DFT results

Within SevenNet-l3i5 (machine-learned potential), MnP-type PtSi (+3% biaxial (100) strain at constant perpendicular cell length) is found to have a wavenumber of the lowest-lying optical phonon at the Brillouin zone centre (negative if imaginary) of -43.52 1/cm.
Within r²SCAN, CdNaKSiS2Se2 (P1, No. 1) is found to have a wavenumber of the lowest-lying optical phonon at the Brillouin zone centre (negative if imaginary) of 55.28 1/cm, a ⟨ε∞⟩ of 4.670 and a directionally averaged long-wavelength refractive index of 2.161.
Within r²SCAN, HgNa2SiS4 (I-42m, No. 121) (ε_[110] = -3%, uniaxial) is found to have a wavenumber of the lowest-lying optical phonon at the Brillouin zone centre (negative if imaginary) of 39.45 1/cm.
Zn4SeS3Br4 (P1, No. 1) was studied in r²SCAN+D3(BJ), where its wavenumber of the lowest-lying optical phonon at the Brillouin zone centre (negative if imaginary) equals 40.92 1/cm, its ⟨ε∞⟩ equals 4.820 and its directionally averaged long-wavelength refractive index equals 2.195.